First-principles data

Q: What does r²SCAN give for orthorhombic BaSi₂Y (Cmcm, no. 63)?
A: The formation energy per atom is -0.67 eV/atom.

Q: What does r²SCAN give for orthorhombic CN₂Ti₄ (Cmcm, no. 63)?
A: The formation energy per atom is -1.43 eV/atom.

Q: What does r²SCAN give for ScRu2Ga2 (P4/mbm)?
A: The formation energy per atom is -0.53 eV/atom.

Q: What does r²SCAN+rVV10 give for monoclinic C₈H₁₅B₉O₂Ru (P2₁, no. 4)?
A: The formation energy per atom is -0.15 eV/atom.

Task: estimate the r²SCAN result for tetragonal AlCu₃ (I4/mmm, no. 139).
Answer: formation energy per atom -0.20 eV/atom
As measured, AlCu3 (phase not stated) has a formation enthalpy of -16.8 kcal/mol (298 K).

Q: What does r²SCAN give for trigonal CaF₉Pb₂Rb₃ (P3̄m1, no. 164)?
A: The formation energy per atom is -3.00 eV/atom.

Task: estimate the r²SCAN result for monoclinic Pt₂RhSr₈ (C2/m, no. 12).
Answer: formation energy per atom -0.45 eV/atom

Task: estimate the r²SCAN result for Fe3InSnS2 (R-3m).
Answer: formation energy per atom -0.24 eV/atom

Q: What does r²SCAN give for hexagonal NSSc₂ (P6₃/mmc, no. 194)?
A: The formation energy per atom is -2.12 eV/atom.

Q: What does r²SCAN give for WCoPt (Imm2)?
A: The formation energy per atom is -0.08 eV/atom.

Task: estimate the r²SCAN result for tetragonal GeMn₃Pd₄ (I4/mmm, no. 139).
Answer: formation energy per atom -0.48 eV/atom

Task: estimate the r²SCAN result for ScMgTi (P4/nmm).
Answer: formation energy per atom 0.03 eV/atom

Task: estimate the r²SCAN+U result for monoclinic F₂I₄Tl₂U (C2/m, no. 12).
Answer: formation energy per atom -1.71 eV/atom

Q: What does r²SCAN give for monoclinic Na₂NiRh₂Se₆ (C2/m, no. 12)?
A: The formation energy per atom is -0.69 eV/atom.

Q: What does r²SCAN give for trigonal Ag₂F₈Zr (P3̄m1, no. 164)?
A: The formation energy per atom is -2.44 eV/atom.

Task: estimate the r²SCAN result for trigonal Cs₂O₇Sb₂Sc₂ (P3̄m1, no. 164).
Answer: formation energy per atom -2.43 eV/atom

Q: What does r²SCAN+U give for monoclinic CrMnO₆Y₂ (P2₁/c, no. 14)?
A: The formation energy per atom is -3.11 eV/atom.

Q: What does r²SCAN+rVV10 give for Rb2AgI3 (Pnma)?
A: The formation energy per atom is -1.25 eV/atom.

Task: estimate the r²SCAN result for rhombohedral Ca₂Sr₂Zn₃ (R3̄m, no. 166).
Answer: formation energy per atom -0.14 eV/atom

Q: What does r²SCAN give for orthorhombic F₂IKO₂ (Pca2₁, no. 29)?
A: The formation energy per atom is -1.55 eV/atom.
When F2IKO2 (Pca21) is measured, the formation enthalpy is -876.6 kJ/mol (single crystal, 298 K).

Q: What does r²SCAN give for Ca2RhPt3Ge4 (P-4m2)?
A: The formation energy per atom is -0.85 eV/atom.

Q: What does r²SCAN+rVV10 give for monoclinic As₆Ba₃Si₄ (P2₁/m, no. 11)?
A: The formation energy per atom is -0.77 eV/atom.

Q: What does r²SCAN give for tetragonal LaRhSr₂ (P4/nmm, no. 129)?
A: The formation energy per atom is -0.35 eV/atom.

Q: What does r²SCAN give for VW3Mo6 (P21/m)?
A: The formation energy per atom is -0.05 eV/atom.

Task: estimate the r²SCAN+rVV10 result for monoclinic As₃Ba₆S (P2₁/c, no. 14).
Answer: formation energy per atom -1.43 eV/atom

Q: What does r²SCAN give for monoclinic GeIr₄Sn₃ (Pm, no. 6)?
A: The formation energy per atom is -0.24 eV/atom.

Task: estimate the r²SCAN result for tetragonal Ga₃InPd₄Sr₂ (P4̄m2, no. 115).
Answer: formation energy per atom -0.73 eV/atom

Q: What does r²SCAN+rVV10 give for monoclinic PbTe (Cm, no. 8)?
A: The formation energy per atom is -0.40 eV/atom.
In the lab, PbTe (Fm-3m) shows a formation enthalpy of -70.7 kJ/mol (298 K).

Task: estimate the r²SCAN result for HoOs2 (P63/mmc).
Answer: formation energy per atom -0.39 eV/atom

Task: estimate the r²SCAN result for tetragonal AgIn₁₂Sr₂ (P4/nbm, no. 125).
Answer: formation energy per atom -0.29 eV/atom

Task: estimate the r²SCAN result for MnIn2AlS6 (C2/c).
Answer: formation energy per atom -0.85 eV/atom

Q: What does r²SCAN+U+rVV10 give for trigonal Cr₃I₇Te (P3m1, no. 156)?
A: The formation energy per atom is -0.52 eV/atom.